Relaxed structures from a DFT study of interstitial Zn near the interface of amorphous SiO2 on amorphous InGaZnO4 (model 2)

They can include metastable forms and reference structures, such as a clean host or a free molecule. Learned potentials proposed many of the starting structures, and made any amorphous part.

A periodic cell (Ga20In20O150Si35Zn21, charge +2), relaxed in r2SCAN:
246
Lattice="11 0 0 0 11 0 0 0 26.7144" pbc="T T T"
O 4.799 3.214 0.021
In 8.501 5.878 0.082
O 3.57 9.071 0.09
Zn 9.085 1.227 0.22
O 7.069 1.533 0.222
Zn 10.826 3.568 0.572
O 7.295 4.04 0.574
O 6.742 6.954 0.692
Zn 5.938 0.205 0.891
O 6.836 9.527 0.857
O 9.791 10.587 0.937
Ga 2.599 10.524 1.035
Zn 2.719 7.584 1.18
O 9.779 7.849 1.219
O 4.271 0.096 1.726
Zn 2.435 2.57 1.698
O 4.018 6.271 1.667
O 9.685 2.482 1.842
O 1.509 9.195 1.778
O 1.131 4.115 1.967
O 1.659 0.866 2.096
O 9.181 5.397 2.071
In 8.546 9.299 2.196
Zn 10.788 6.645 2.295
Zn 10.636 0.736 2.393
In 5.793 6.708 2.542
In 7.997 3.524 2.567
O 1.555 6.873 2.932
O 3.499 3.307 3.086
In 2.892 5.277 3.13
O 6.702 2.103 3.354
O 7.54 7.722 3.377
Ga 4.656 10.318 3.383
O 9.038 10.905 3.483
O 6.858 5.156 3.621
Ga 1.725 8.626 3.591
In 0.122 3.594 3.702
O 3.631 8.814 3.691
O 6.453 10.275 3.704
Ga 8.585 6.086 3.798
Zn 4.928 2.454 3.993
Zn 2.026 0.801 4.091
O 0.354 1.688 4.349
O 3.929 0.664 4.438
Ga 7.474 0.75 4.371
O 9.27 4.184 4.38
O 4.527 6.31 4.405
O 10.127 6.912 4.369
O 0.995 10.04 4.569
O 1.603 4.708 5.022
Zn 7.007 8.751 5.032
Zn 10.163 0.161 5.115
Ga 5.889 5.276 5.312
Ga 3.839 7.771 5.424
O 1.907 7.832 5.546
O 8.74 1.481 5.6
O 4.732 3.741 5.586
O 5.152 9.068 5.941
Ga 2.906 3.741 5.969
In 0.292 6.42 6.019
O 8.438 9.684 5.978
O 6.268 1.042 6.144
O 6.828 6.857 6.069
In 4.439 0.065 6.417
O 2.668 1.923 6.419
In 9.126 3.409 6.388
O 7.168 4.386 6.428
Ga 1.189 9.521 6.399
O 0.097 0.018 6.898
O 4.179 6.768 7.046
Zn 6.225 2.81 7.077
O 9.641 5.453 7.077
Zn 7.952 0.557 7.201
O 2.764 9.973 7.236
Ga 1.024 1.521 7.263
O 0.015 3.049 7.283
Ga 7.867 5.971 7.393
O 10.918 8.427 7.438
Zn 5.777 7.863 7.469
Ga 9.088 8.927 7.476
O 2.809 4.245 7.78
O 8.079 2.425 8.1
O 1.243 6.289 8.068
Zn 3.499 2.38 8.35
Zn 0.794 4.413 8.303
Ga 3.105 6.079 8.291
O 8.101 7.65 8.375
O 4.595 0.583 8.526
O 8.479 10.308 8.646
O 5.326 3.048 8.764
O 1.826 1.554 8.98
O 6.846 5.438 9.003
Ga 0.717 7.885 9.134
O 5.443 8.759 9.089
In 3.621 9.805 9.135
O 2.632 7.911 9.578
Ga 8.618 2.734 9.798
Zn 9.954 10.776 9.831
Ga 5.437 4.496 9.926
O 10.086 1.673 9.973
O 3.909 5.64 9.973
In 7.225 9.088 10.033
O 10.55 6.994 10.215
O 0.403 9.533 10.23
Ga 0.793 2.188 10.33
In 5.289 1.402 10.369
O 1.221 4.046 10.372
O 9.203 4.415 10.448
Ga 7.968 5.765 10.401
O 3.5 10.857 11.002
O 7.38 2.11 11.079
O 4.445 3.258 11.093
Zn 10.879 5.297 11.091
Ga 3.504 7.26 11.163
Ga 2.896 4.281 11.332
O 7.936 7.348 11.341
O 8.818 9.963 11.337
O 6.151 10.628 11.258
O 6.539 4.985 11.588
O 5.168 7.865 11.802
In 9.906 8.228 11.8
In 1.573 10.355 11.812
O 0.995 1.327 11.881
O 2.749 5.963 12.272
O 2.68 8.608 12.364
In 7.691 0.402 12.46
In 4.553 9.764 12.496
Zn 6.981 3.379 12.642
O 10.764 6.373 12.763
In 6.442 6.663 12.87
O 2.48 3.558 12.961
Zn 1.436 7.327 13.279
O 0.185 9.104 13.32
O 6.291 1.785 13.516
In 1.293 2.096 13.818
O 8.322 4.13 13.866
O 1.755 0.033 14.011
Zn 9.524 5.679 13.96
O 10.342 2.532 14.149
O 8.088 6.982 14.154
O 5.175 10.522 14.222
O 8.136 10.524 14.202
In 3.059 4.995 14.325
O 5.004 6.183 14.414
Si 0.68 10.001 14.632
Si 5.397 1.037 14.678
O 3.94 1.773 14.864
Si 9.251 3.323 14.964
O 1.94 6.593 15.091
O 10.493 10.803 15.345
O 1.968 3.391 15.436
Si 8.966 10.296 15.538
O 3.863 8.26 15.63
Si 5.068 7.201 15.726
Si 7.971 7.541 15.698
O 1.331 9.026 15.726
O 9.915 4.648 15.821
O 6.439 8.035 15.782
O 8.338 2.473 15.946
O 9.042 8.706 15.892
Si 3.266 2.655 16.043
O 6.071 1.189 16.149
Si 2.353 7.851 16.076
O 4.305 3.923 16.228
O 8.335 0.012 16.839
Si 7.519 1.392 16.832
O 8.271 6.368 16.761
O 4.911 6.297 17.042
O 2.848 1.806 17.309
Si 9.433 5.349 17.271
Si 4.904 4.757 17.506
O 2.351 7.56 17.638
O 6.379 4.286 17.847
O 10.523 6.179 18.125
O 8.898 4.18 18.224
O 0.612 0.721 18.32
O 7.416 1.964 18.333
Si 1.911 1.689 18.619
Si 7.507 3.529 18.73
O 3.908 4.519 18.728
O 1.376 3.121 19.146
Si 2.532 7.839 19.226
O 9.875 9.682 19.263
Si 10.815 10.993 19.547
O 3.013 9.337 19.566
O 2.916 0.997 19.676
Si 10.825 6.482 19.725
O 3.645 6.869 19.84
O 1.111 7.441 19.862
Si 3.833 5.31 20.156
O 9.882 1.083 20.319
O 7.341 3.754 20.294
O 0.081 5.04 20.437
O 9.647 7.349 20.438
Si 2.585 10.623 20.464
Si 1.227 3.892 20.574
Si 9.274 8.925 20.615
O 0.985 10.547 20.587
O 5.229 5.217 20.898
O 2.612 4.645 20.957
O 7.683 9.014 20.963
Si 6.471 4.401 21.495
O 0.981 2.754 21.696
Si 9.385 0.55 21.78
O 9.829 9.938 21.819
O 7.764 0.518 21.866
O 3.237 10.744 21.908
Si 7.215 10.002 22.197
O 5.862 3.167 22.326
O 7.337 5.445 22.323
O 5.622 9.89 22.274
O 10.051 1.47 22.924
Si 4.397 10.637 23.006
Si 0.476 2.226 23.134
O 8.832 7.425 23.335
O 9.664 5.021 23.371
Si 8.301 5.897 23.531
O 4.947 1.044 23.582
Si 5.341 2.596 23.715
O 7.824 9.738 23.686
O 1.411 1.213 24.011
O 0.501 3.475 24.143
O 3.983 3.352 24.235
O 3.792 9.821 24.25
O 1.009 5.994 24.253
Si 8.892 8.698 24.336
Si 10.83 4.895 24.452
O 6.503 2.874 24.82
O 3.303 7.277 24.829
O 10.333 9.216 24.771
O 7.632 5.665 24.952
Si 4.031 8.646 25.315
Si 2.094 6.355 25.393
O 5.631 8.404 25.388
Si 1.239 1.279 25.632
Si 3.5 3.527 25.759
O 8.208 8.223 25.762
O 2.751 4.939 25.967
O 10.299 4.922 26.009
O 10.835 1.874 26.183
O 1.547 10.809 26.231
O 2.433 2.339 26.267
Si 6.422 2.984 26.435
Si 6.775 8.297 26.495
O 1.335 7.17 26.571
In 0.037 9.069 26.697

A periodic cell (Ga20In20O150Si35Zn21, charge +2), relaxed in HSE06:
246
Lattice="11 0 0 0 11 0 0 0 26.7144" pbc="T T T"
In 8.438 5.757 0.038
In 0.053 9.07 0.002
O 3.589 9.069 0.066
Zn 9.078 1.199 0.192
O 7.035 1.471 0.184
Zn 10.812 3.542 0.573
O 7.276 3.969 0.561
O 6.76 6.901 0.692
Zn 5.931 0.12 0.85
O 6.868 9.466 0.865
O 9.809 10.588 0.944
Ga 2.617 10.527 1.034
Zn 2.749 7.585 1.163
O 9.841 7.891 1.281
O 4.296 0.036 1.74
Zn 2.432 2.583 1.7
O 4.037 6.285 1.701
O 9.627 2.454 1.778
O 1.549 9.184 1.769
O 1.095 4.101 1.991
O 9.146 5.386 2.038
O 1.701 0.865 2.094
In 8.577 9.281 2.198
Zn 10.802 6.602 2.278
Zn 10.642 0.761 2.376
In 5.812 6.698 2.548
In 7.995 3.494 2.567
O 1.563 6.856 2.948
O 3.512 3.335 3.068
In 2.911 5.287 3.152
O 6.699 2.102 3.378
O 7.536 7.707 3.387
Ga 4.649 10.298 3.416
O 9.011 10.867 3.489
O 6.85 5.144 3.625
Ga 1.738 8.614 3.576
In 0.142 3.6 3.746
O 3.631 8.79 3.709
Ga 8.581 6.069 3.759
O 6.437 10.261 3.756
Zn 4.91 2.441 4.002
Zn 2.016 0.8 4.119
O 0.291 1.651 4.242
O 3.939 0.656 4.444
Ga 7.468 0.734 4.36
O 9.258 4.133 4.354
O 4.511 6.294 4.425
O 10.132 6.831 4.373
O 1.027 10.013 4.572
Zn 10.151 0.139 5.09
O 1.602 4.675 5.057
Zn 6.983 8.753 5.054
Ga 5.845 5.23 5.295
Ga 3.817 7.758 5.439
O 8.708 1.436 5.606
O 4.694 3.713 5.613
O 1.891 7.803 5.571
Ga 2.878 3.654 6.015
In 0.313 6.362 6.011
O 5.095 9.075 5.963
O 6.763 6.86 6.077
O 8.405 9.646 6.051
O 6.232 1.052 6.226
O 2.553 1.848 6.305
In 9.102 3.359 6.367
O 7.139 4.356 6.402
Ga 1.209 9.498 6.403
In 4.388 0.125 6.454
O 0.063 10.97 6.854
O 9.63 5.415 7.031
O 4.12 6.739 7.078
Zn 7.924 0.522 7.217
Ga 0.977 1.483 7.244
Zn 6.221 2.801 7.188
O 10.998 3.033 7.224
Ga 7.854 5.939 7.254
O 2.762 9.975 7.267
Zn 5.697 7.847 7.463
O 10.974 8.424 7.493
Ga 9.169 8.962 7.517
O 2.796 4.154 7.824
O 8.122 2.41 8.11
O 1.217 6.212 8.111
Ga 3.081 5.996 8.32
Zn 0.752 4.332 8.352
O 8.335 7.553 8.373
O 4.532 0.688 8.566
Zn 3.411 2.441 8.695
O 8.474 10.271 8.705
O 1.679 1.462 8.952
O 5.541 3.168 8.967
O 6.99 5.62 8.979
O 5.487 8.835 9.037
In 3.631 9.818 9.141
Ga 0.692 7.825 9.168
O 2.579 7.889 9.615
Ga 8.605 2.819 9.815
Ga 8.558 6.27 9.833
Ga 5.659 4.74 9.88
O 3.952 5.597 9.978
Zn 9.888 10.812 9.951
O 10.036 1.706 10.086
In 7.161 9.183 10.117
O 10.406 6.915 10.18
In 5.364 1.484 10.369
Ga 0.79 2.132 10.374
O 1.136 4.008 10.427
O 9.151 4.535 10.351
O 0.255 9.407 10.37
O 3.703 2.714 10.653
O 3.406 10.665 11.014
O 7.395 2.141 11.12
Zn 10.817 5.214 11.199
Ga 3.442 7.231 11.197
O 7.922 7.379 11.239
Ga 2.886 4.203 11.309
O 6.086 10.691 11.281
O 8.737 9.992 11.419
O 6.091 4.816 11.714
O 5.126 7.873 11.76
O 1.002 1.265 11.918
In 9.86 8.269 11.855
In 1.531 10.277 11.857
O 2.648 5.897 12.214
In 7.627 0.447 12.504
O 2.646 8.53 12.45
In 4.498 9.733 12.53
Zn 6.99 3.406 12.684
In 6.451 6.6 12.688
O 10.707 6.418 12.761
O 2.761 3.499 13.006
Zn 1.405 7.273 13.328
O 0.15 9.126 13.354
O 6.231 1.811 13.515
In 1.427 2.083 13.797
O 8.388 4.078 13.859
O 1.784 0 14.04
Zn 9.486 5.689 13.985
O 10.488 2.598 14.136
O 8.03 6.981 14.072
O 5.231 10.513 14.195
O 8.191 10.683 14.243
In 3.16 4.993 14.321
O 5.03 6.215 14.352
Si 5.411 1.021 14.695
Si 0.696 9.993 14.666
O 3.945 1.698 14.945
Si 9.35 3.303 14.953
O 1.992 6.545 15.101
O 2.01 3.381 15.425
O 10.54 10.8 15.414
Si 7.959 7.556 15.616
O 3.874 8.263 15.596
Si 9 10.324 15.553
Si 5.088 7.213 15.669
O 1.33 8.965 15.72
O 9.948 4.661 15.807
O 6.444 8.061 15.76
O 9.04 8.713 15.782
O 8.463 2.418 15.93
O 6.143 1.191 16.13
Si 3.285 2.652 16.07
Si 2.385 7.822 16.066
O 4.336 3.915 16.219
O 8.304 6.39 16.674
Si 7.585 1.385 16.821
O 8.366 10.985 16.881
O 4.935 6.298 16.978
Si 9.445 5.378 17.238
O 2.877 1.843 17.36
Si 4.919 4.777 17.484
O 2.406 7.539 17.625
O 6.385 4.304 17.841
O 10.521 6.205 18.108
O 8.896 4.224 18.195
O 0.641 0.734 18.34
O 7.457 1.991 18.304
Si 1.931 1.703 18.652
Si 7.522 3.55 18.706
O 3.916 4.574 18.705
O 1.391 3.13 19.17
Si 2.56 7.849 19.207
O 9.899 9.694 19.261
O 3.026 9.354 19.519
Si 10.841 10.996 19.556
O 2.93 1.007 19.71
Si 10.846 6.5 19.703
O 1.132 7.456 19.823
O 3.665 6.899 19.86
Si 3.852 5.336 20.146
O 9.908 1.082 20.328
O 7.355 3.754 20.271
O 0.108 5.066 20.42
O 9.678 7.363 20.428
Si 2.604 10.611 20.455
Si 1.248 3.919 20.583
Si 9.303 8.933 20.608
O 1.007 10.536 20.588
O 2.638 4.666 20.949
O 5.251 5.225 20.876
O 7.716 9.015 20.958
Si 6.491 4.41 21.468
O 0.993 2.798 21.715
Si 9.413 0.547 21.785
O 9.854 9.938 21.816
O 7.797 0.506 21.886
O 3.264 10.678 21.896
Si 7.256 9.988 22.203
O 5.885 3.19 22.315
O 7.372 5.458 22.273
O 5.665 9.877 22.267
O 10.076 1.473 22.921
Si 4.433 10.618 22.983
Si 0.491 2.237 23.139
O 8.865 7.403 23.34
O 9.671 5.001 23.372
O 4.954 1.047 23.517
Si 8.313 5.883 23.504
Si 5.347 2.592 23.683
O 7.856 9.707 23.691
O 1.426 1.22 24.005
O 3.99 3.338 24.211
O 0.506 3.471 24.163
O 3.858 9.819 24.247
O 1.008 5.986 24.259
Si 8.915 8.666 24.348
Si 10.831 4.889 24.458
O 6.499 2.839 24.802
O 3.308 7.282 24.8
O 10.344 9.191 24.8
O 7.605 5.633 24.902
Si 4.057 8.632 25.302
Si 2.111 6.355 25.377
O 5.65 8.359 25.405
Si 1.25 1.28 25.625
Si 3.505 3.52 25.73
O 8.23 8.167 25.764
O 2.787 4.945 25.938
O 10.284 4.913 26.007
O 10.843 1.858 26.171
O 1.57 10.817 26.229
O 2.428 2.356 26.253
Si 6.402 2.921 26.413
Si 6.802 8.243 26.498
O 1.364 7.158 26.564
O 4.792 3.184 26.707

A periodic cell (Ga20In20O150Si35Zn21, charge +2), relaxed in HSE06:
246
Lattice="11 0 0 0 11 0 0 0 26.7144" pbc="T T T"
In 8.451 5.777 0.052
O 3.573 9.064 0.063
Zn 9.075 1.175 0.181
O 7.034 1.472 0.164
Zn 10.798 3.525 0.562
O 7.269 3.975 0.554
O 6.761 6.909 0.701
Zn 5.928 0.133 0.853
O 6.856 9.469 0.867
O 9.81 10.56 0.932
Ga 2.606 10.524 1.044
Zn 2.746 7.582 1.169
O 9.827 7.843 1.249
O 4.293 0.023 1.739
Zn 2.419 2.568 1.696
O 4.033 6.279 1.704
O 9.61 2.433 1.759
O 1.536 9.174 1.773
O 1.081 4.094 1.981
O 9.145 5.363 2.046
O 1.703 0.853 2.113
In 8.572 9.238 2.176
Zn 10.803 6.581 2.274
Zn 10.644 0.739 2.362
In 7.976 3.472 2.543
In 5.807 6.681 2.556
O 3.51 3.322 3.049
O 1.556 6.848 2.953
In 2.904 5.272 3.146
O 6.689 2.056 3.333
O 7.536 7.675 3.399
Ga 4.631 10.276 3.411
O 9.003 10.812 3.465
O 6.837 5.115 3.627
Ga 1.732 8.612 3.585
In 0.121 3.59 3.727
O 3.622 8.767 3.715
Ga 8.575 6.037 3.763
O 6.417 10.215 3.766
Zn 4.903 2.404 3.98
Zn 1.995 0.834 4.185
O 0.226 1.636 4.196
Ga 7.466 0.683 4.3
O 9.233 4.109 4.346
O 4.495 6.265 4.439
O 10.131 6.789 4.382
O 3.941 0.632 4.45
O 1.014 10.011 4.583
O 1.595 4.662 5.034
Zn 10.144 0.103 5.072
Zn 6.964 8.711 5.074
Ga 5.829 5.183 5.293
Ga 3.797 7.721 5.459
O 8.673 1.375 5.56
O 4.694 3.66 5.577
O 1.878 7.801 5.567
Ga 2.864 3.61 5.991
In 0.367 6.328 5.978
O 5.088 9.024 5.978
O 6.721 6.814 6.104
O 8.4 9.606 6.052
O 6.21 1.028 6.24
O 2.412 1.823 6.182
In 9.045 3.283 6.309
In 4.397 0.072 6.447
O 7.128 4.32 6.423
Ga 1.197 9.522 6.417
O 0.037 10.988 6.856
O 9.624 5.404 7.039
O 4.037 6.722 7.122
Zn 7.897 0.458 7.184
Zn 6.186 2.759 7.215
Ga 0.908 1.541 7.259
O 10.912 3.074 7.255
Ga 7.823 5.907 7.274
O 2.766 9.958 7.263
Zn 5.633 7.79 7.499
O 10.997 8.43 7.512
Ga 9.189 8.944 7.515
O 2.921 4.052 7.772
O 8.115 2.334 8.072
O 1.165 6.135 8.145
Ga 3.017 5.816 8.297
O 8.363 7.521 8.35
Zn 10.927 4.592 8.44
O 4.505 0.708 8.551
Zn 3.354 2.409 8.713
O 8.486 10.243 8.703
O 1.643 1.428 8.946
O 5.649 3.153 9.037
O 6.996 5.629 9.02
O 5.496 8.859 9.03
In 3.624 9.826 9.145
Ga 0.726 7.831 9.171
O 2.567 7.933 9.649
Ga 8.604 2.778 9.762
Ga 8.587 6.306 9.819
Ga 5.655 4.741 9.91
Zn 9.91 10.813 9.928
O 9.379 4.534 9.998
O 3.927 5.57 9.993
O 10.046 1.702 10.084
In 7.163 9.204 10.122
O 10.433 6.939 10.2
In 5.352 1.488 10.373
Ga 0.795 2.179 10.361
O 0.264 9.426 10.388
O 1.149 4.018 10.533
O 3.7 2.716 10.638
O 3.436 10.696 11.015
O 7.448 2.191 11.138
Ga 3.432 7.25 11.2
O 7.952 7.379 11.242
Ga 2.899 4.216 11.313
Zn 10.915 5.28 11.251
O 6.109 10.725 11.28
O 8.739 10.008 11.415
O 6.128 4.845 11.733
O 5.133 7.889 11.745
O 1.029 1.302 11.906
In 9.88 8.311 11.864
In 1.552 10.316 11.85
O 2.628 5.93 12.232
In 7.661 0.485 12.494
O 2.667 8.569 12.462
In 4.514 9.753 12.531
Zn 6.992 3.426 12.713
In 6.46 6.636 12.697
O 10.706 6.463 12.786
O 2.89 3.517 13.017
Zn 1.419 7.326 13.351
O 0.172 9.157 13.365
O 6.237 1.826 13.508
In 1.486 2.128 13.769
O 8.435 4.101 13.837
O 1.809 0.038 14.033
Zn 9.493 5.736 14.02
O 10.545 2.636 14.142
O 8.03 7.016 14.089
O 5.252 10.527 14.197
O 8.217 10.714 14.235
In 3.186 5.042 14.32
O 5.048 6.267 14.363
Si 5.425 1.036 14.694
Si 0.723 10.036 14.668
Si 9.391 3.33 14.944
O 3.958 1.706 14.956
O 2.012 6.587 15.112
O 2.045 3.43 15.41
O 10.562 10.838 15.412
Si 9.024 10.359 15.547
Si 7.973 7.594 15.634
O 3.893 8.305 15.624
Si 5.103 7.252 15.69
O 1.355 9.012 15.728
O 9.966 4.694 15.809
O 6.46 8.096 15.799
O 9.059 8.748 15.782
O 8.488 2.449 15.912
O 6.168 1.218 16.121
Si 3.305 2.682 16.066
Si 2.401 7.862 16.082
O 4.377 3.924 16.226
O 8.33 6.424 16.683
Si 7.61 1.42 16.808
O 8.391 0.02 16.875
O 4.936 6.319 16.984
Si 9.467 5.405 17.245
O 2.867 1.876 17.349
Si 4.933 4.798 17.492
O 2.406 7.57 17.639
O 6.403 4.354 17.868
O 10.546 6.225 18.115
O 8.915 4.25 18.199
O 0.641 0.752 18.335
O 7.472 2.027 18.289
Si 1.931 1.723 18.645
Si 7.54 3.579 18.713
O 3.916 4.588 18.701
O 1.388 3.146 19.173
Si 2.569 7.866 19.222
O 9.905 9.707 19.256
O 3.039 9.37 19.538
Si 10.843 0.013 19.551
O 2.934 1.024 19.697
Si 10.859 6.516 19.713
O 1.144 7.472 19.844
O 3.675 6.91 19.866
Si 3.857 5.345 20.145
O 9.905 1.095 20.322
O 7.377 3.762 20.281
O 0.115 5.082 20.431
O 9.684 7.378 20.428
Si 2.609 10.635 20.456
Si 1.252 3.931 20.588
Si 9.306 8.947 20.602
O 1.011 10.559 20.584
O 5.261 5.226 20.866
O 7.718 9.027 20.949
O 2.645 4.675 20.951
Si 6.493 4.407 21.47
O 0.998 2.808 21.718
Si 9.41 0.559 21.778
O 9.855 9.951 21.81
O 7.794 0.516 21.878
O 3.266 10.713 21.898
Si 7.254 9.997 22.194
O 5.872 3.181 22.301
O 7.357 5.45 22.296
O 5.662 9.883 22.26
O 10.073 1.483 22.916
Si 4.434 10.623 22.984
Si 0.491 2.241 23.138
O 8.85 7.405 23.339
O 9.665 5.004 23.378
O 4.965 1.043 23.534
Si 8.306 5.884 23.517
Si 5.345 2.593 23.678
O 7.855 9.718 23.681
O 1.423 1.217 24
O 3.984 3.333 24.204
O 0.502 3.471 24.167
O 3.851 9.814 24.239
O 1.004 5.985 24.259
Si 8.906 8.671 24.343
Si 10.827 4.888 24.461
O 6.501 2.859 24.789
O 3.301 7.28 24.795
O 10.341 9.183 24.792
O 7.61 5.645 24.921
Si 4.045 8.631 25.3
Si 2.109 6.349 25.375
O 5.638 8.356 25.406
Si 1.248 1.272 25.62
Si 3.502 3.513 25.725
O 8.216 8.187 25.761
O 2.786 4.94 25.934
O 10.284 4.911 26.011
O 10.838 1.844 26.163
O 2.422 2.35 26.249
O 1.568 10.812 26.23
Si 6.403 2.926 26.401
Si 6.79 8.247 26.499
O 1.364 7.152 26.566
O 4.791 3.176 26.697
In 0.055 9.05 26.706

A periodic cell (Ga20In20O150Si35Zn21, charge +1, net moment 1 μB), relaxed in HSE06:
246
Lattice="11 0 0 0 11 0 0 0 26.7144" pbc="T T T"
O 3.553 9.061 0.04
In 8.469 5.804 0.084
Zn 9.072 1.167 0.183
O 7.032 1.479 0.162
Zn 10.787 3.519 0.57
O 7.261 3.989 0.563
O 6.747 6.921 0.694
Zn 5.931 0.153 0.88
O 6.846 9.481 0.863
O 9.804 10.548 0.93
Ga 2.595 10.518 1.04
Zn 2.736 7.574 1.163
O 9.8 7.821 1.228
O 4.284 0.013 1.73
O 9.591 2.421 1.739
Zn 2.405 2.557 1.704
O 4.029 6.271 1.685
O 1.521 9.165 1.76
O 1.073 4.076 1.981
O 1.696 0.841 2.106
O 9.148 5.352 2.052
In 8.556 9.236 2.18
Zn 10.786 6.59 2.298
Zn 10.629 0.736 2.37
In 7.97 3.458 2.548
In 5.798 6.673 2.553
O 1.557 6.846 2.925
O 3.529 3.324 3.014
In 2.902 5.266 3.136
O 6.679 2.037 3.319
O 7.535 7.664 3.389
Ga 4.627 10.266 3.404
O 8.988 10.813 3.461
O 6.829 5.105 3.619
Ga 1.731 8.604 3.581
In 0.124 3.597 3.747
O 3.621 8.755 3.687
O 6.415 10.204 3.745
Ga 8.566 6.022 3.772
Zn 4.896 2.398 3.973
Zn 1.986 0.831 4.196
O 0.213 1.633 4.172
Ga 7.442 0.679 4.329
O 9.221 4.104 4.339
O 3.94 0.624 4.442
O 4.493 6.259 4.42
O 10.132 6.78 4.369
O 1.007 10.01 4.565
O 1.602 4.666 5.011
Zn 10.132 0.095 5.067
Zn 6.965 8.7 5.068
Ga 5.821 5.177 5.29
Ga 3.797 7.712 5.447
O 1.881 7.801 5.537
O 8.682 1.382 5.556
O 4.685 3.653 5.559
Ga 2.856 3.608 5.981
In 0.358 6.337 5.991
O 5.089 9.013 5.952
O 8.407 9.603 6.027
O 2.388 1.825 6.146
O 6.719 6.806 6.086
O 6.23 1.015 6.197
In 9.045 3.289 6.316
In 4.415 0.055 6.436
O 7.116 4.313 6.418
Ga 1.196 9.525 6.403
O 0.036 10.988 6.843
O 9.616 5.394 7.027
O 4.043 6.706 7.099
Zn 7.914 0.467 7.189
Zn 6.187 2.746 7.215
O 10.921 3.081 7.236
O 2.768 9.957 7.237
Ga 0.903 1.541 7.255
Ga 7.816 5.904 7.27
Zn 5.63 7.784 7.496
O 10.997 8.423 7.481
Ga 9.187 8.942 7.5
O 2.915 4.05 7.757
O 8.109 2.336 8.068
O 1.164 6.138 8.116
Ga 3.015 5.817 8.284
O 8.361 7.517 8.326
O 4.513 0.719 8.515
Zn 10.937 4.585 8.453
Zn 3.361 2.407 8.692
O 8.496 10.246 8.686
O 1.649 1.419 8.935
O 5.639 3.157 9.029
O 6.981 5.645 9.011
O 5.492 8.89 8.996
In 3.613 9.845 9.134
Ga 0.726 7.84 9.156
O 2.57 7.934 9.613
Ga 8.609 2.784 9.76
Ga 8.581 6.315 9.814
Ga 5.658 4.741 9.913
Zn 9.915 10.822 9.918
O 10.062 1.712 10.049
O 9.371 4.543 9.985
O 3.915 5.559 9.982
In 7.159 9.214 10.112
O 10.432 6.948 10.178
In 5.342 1.495 10.374
Ga 0.81 2.183 10.354
O 0.276 9.44 10.38
O 1.131 4.037 10.471
O 3.671 2.709 10.619
O 3.43 10.73 11.001
O 7.461 2.199 11.133
Ga 2.881 4.236 11.25
Zn 10.909 5.297 11.244
Ga 3.409 7.276 11.181
O 7.952 7.392 11.241
O 6.112 10.731 11.273
O 8.753 10.036 11.413
O 6.13 4.838 11.737
O 5.116 7.887 11.715
In 9.887 8.331 11.844
O 1.015 1.342 11.926
In 1.546 10.355 11.854
O 2.582 5.961 12.195
O 2.655 8.601 12.444
In 7.668 0.49 12.492
In 4.522 9.758 12.496
Zn 7.041 3.435 12.705
In 6.457 6.65 12.681
O 10.694 6.485 12.776
O 2.837 3.561 12.963
Zn 1.377 7.399 13.344
O 0.166 9.178 13.397
O 6.244 1.84 13.497
In 1.569 2.153 13.791
O 8.572 4.047 13.775
Zn 9.486 5.755 14.013
O 1.792 0.067 14.052
In 3.14 5.138 14.218
O 7.997 6.986 14.158
O 5.24 10.525 14.178
O 5.01 6.27 14.343
O 8.185 10.758 14.272
O 10.67 2.586 14.361
Si 5.423 1.035 14.662
Si 0.706 10.07 14.694
O 3.948 1.716 14.902
Si 9.446 3.331 14.98
O 1.951 6.654 15.097
O 2.265 3.622 15.442
O 10.529 10.838 15.445
Si 8.985 10.391 15.585
Si 5.049 7.205 15.704
Si 7.945 7.579 15.693
O 3.876 8.299 15.656
O 9.977 4.719 15.831
O 8.973 8.784 15.841
O 1.359 9.081 15.777
O 8.433 2.523 15.91
O 6.416 8.011 15.904
O 6.15 1.187 16.1
Si 3.414 2.699 16.08
Si 2.368 7.891 16.095
O 4.675 3.65 16.428
Si 7.567 1.478 16.799
O 8.361 6.438 16.753
O 8.389 0.102 16.912
O 4.77 6.207 16.929
O 2.749 1.836 17.235
Si 9.499 5.41 17.274
Si 4.981 4.748 17.564
O 2.364 7.587 17.657
O 6.483 4.614 18.058
O 10.586 6.224 18.144
O 8.977 4.236 18.232
O 0.602 0.735 18.319
O 7.361 2.133 18.257
Si 1.903 1.7 18.585
O 3.936 4.507 18.749
Si 7.569 3.651 18.76
O 1.391 3.12 19.162
Si 2.576 7.839 19.238
O 9.908 9.678 19.266
Si 10.835 10.995 19.545
O 2.938 0.99 19.604
O 3.062 9.333 19.583
Si 10.88 6.496 19.742
O 3.689 6.862 19.841
O 1.169 7.443 19.903
Si 3.863 5.303 20.165
O 9.893 1.075 20.315
O 7.441 3.756 20.345
O 0.118 5.05 20.445
Si 2.619 10.639 20.431
O 9.7 7.357 20.455
Si 1.256 3.897 20.581
Si 9.312 8.925 20.614
O 1.021 10.562 20.57
O 5.258 5.192 20.905
O 2.638 4.648 20.967
O 7.722 9.005 20.954
Si 6.503 4.386 21.502
O 0.998 2.764 21.703
Si 9.403 0.545 21.774
O 9.859 9.941 21.814
O 7.787 0.501 21.862
O 3.286 10.789 21.868
O 5.653 9.875 22.243
Si 7.246 9.985 22.186
O 5.885 3.141 22.307
O 7.327 5.448 22.347
O 10.061 1.472 22.91
Si 4.431 10.624 22.973
Si 0.484 2.223 23.13
O 8.842 7.407 23.346
O 9.656 5.004 23.382
Si 8.302 5.887 23.543
O 4.986 1.017 23.572
Si 5.354 2.574 23.692
O 7.848 9.72 23.673
O 1.414 1.203 23.995
O 0.496 3.463 24.143
O 3.986 3.314 24.2
O 1.002 5.973 24.247
O 3.82 9.784 24.192
Si 8.898 8.677 24.346
Si 10.824 4.879 24.459
O 6.508 2.871 24.795
O 3.305 7.261 24.783
O 10.336 9.185 24.79
O 7.625 5.658 24.956
Si 4.032 8.625 25.283
Si 2.107 6.339 25.365
O 5.628 8.373 25.394
Si 1.24 1.264 25.617
Si 3.498 3.501 25.721
O 8.202 8.208 25.759
O 2.781 4.928 25.92
O 10.289 4.902 26.008
O 10.831 1.841 26.15
O 2.418 2.339 26.237
O 1.56 10.805 26.222
Si 6.405 2.937 26.409
O 1.361 7.147 26.547
Si 6.775 8.259 26.496
O 4.788 3.173 26.692
In 0.048 9.042 26.709
